Calculated properties

Ta4SnC2As [P-6m2], +1.6% biaxial strain in the (0001) plane / r²SCAN-L / density of states within about 0.2 eV of the Fermi energy: 0.345 states/eV per atom